amorphous Si3N4 with 4.3 NH2 and 4.3 NH per 100 Å² of surface, reaction [C5H7O2]* + Hf(NMe2)4 → NMe2* + [C5H7O2]Hf(NMe2)3 (Hf(NMe2)4 = tetrakis(dimethylamido)hafnium) at a full inhibitor layer of acetylacetone (enol) (bound by Hacac + NH2* → C5H7O2* + NH3; 3.4 per nm²), 1.16 nm² cell, gas at 10 Pa by transition-state theory on r2SCAN+rVV10 (remark: not checked against measurements; from a constrained structure, not a true saddle; its edge-sharing tetrahedra may be unusually reactive; one patch of a glass that a learned potential made; other bonds change too; the final products' energy is unknown; the slab has a lower form; with estimated vibrations) → log10 of the net rate per site in s⁻¹ at 150 °C, for this reaction in the absence of competing ones -61.3, log10 of the net rate per site in s⁻¹ at 250 °C, for this reaction in the absence of competing ones -50.9, log10 of the net rate per site in s⁻¹ at 350 °C, for this reaction in the absence of competing ones -43.8
uncovered (111) face of copper, C atom (bonded to 2 H and O, and to Cu of the surface) of intact adsorbed HCHO, coverage 1.14 per nm² by r2SCAN+rVV10 → C-H bond distance 1.09 Å, C-O bond distance 1.34 Å, adsorbate–surface C–Cu bond length 2.04 Å, z − z(top heavy atom of the adsorbate-free surface) 2.0 Å
clean (100)-oriented TiN surface, reaction Ru(tmm)(CO)3 → Ru(tmm)(CO)2* + CO* (Ru(tmm)(CO)3 = tricarbonyl(trimethylenemethane)ruthenium) at a full inhibitor layer of benzenethiol (bound by PhSH → C6H5S* + ½ H2; 2.8 per nm²), 1.78 nm² cell by optB88-vdW//r2SCAN+rVV10 (remark: not checked against measurements; other bonds change too) → energy change of reaction from isolated reactants to adsorbed products -0.01 eV
GeCl4 adsorbed on bare Si(100), with buckled dimers (p(2×2)), coverage 0.85 per nm², intact by RPBE-D3//r2SCAN+rVV10 (remark: the same calculation in r2SCAN+rVV10 missed its lab check; at best metastable, as a reacted form is lower in r2SCAN+rVV10) → adsorbate binding energy E_b (more negative = stronger binding) -0.41 eV
SiF2I* → SiF2* + I* on the Si-terminated C54-TiSi2(111) surface by harmonic transition-state theory on RPBE//rev-vdW-DF2 → log10(k_1/s⁻¹), forward step, T = 200 °C 11.6, log10(k_1/s⁻¹), forward step, T = 300 °C 11.8, log10(k_1/s⁻¹), forward step, T = 400 °C 11.9, common logarithm of the rate constant of the back reaction in s⁻¹ per site, at 300 °C and unit coverages 11.1
bare Ir(111), O atom (bonded to H and O, and to Ir of the surface) of intact adsorbed H2O2, coverage 0.98 per nm² by PBEsol ΔSCF on r2SCAN+rVV10 geometries (remark: at best metastable, as a reacted form is lower) → Fermi-referenced O 1s XPS binding energy calibrated to a single measured peak 533.13 eV
splitting of SiHOH* into OH* and SiH* on the tetragonal WSi2(112) surface with silicon as the outermost layer by rev-vdW-DF2 → breaking O-Si bond distance at the TS 1.77 Å, imaginary frequency of the transition state (magnitude, rigid slab) 126 1/cm, Q_ads^TS (Bader, net) -0.14 e, ΔZPE‡ (forward) -0.02 eV
rock-salt polymorph of SrO, stress-free, space group Fm-3m, pseudocubic axes a ≤ b ≤ c by DFT (LDA) (remark: this method missed its lab check) → unit cell parameter a 5.069 Å, length of lattice vector b 5.069 Å, lattice parameter c 5.069 Å, cell volume per formula unit 32.57 Å^3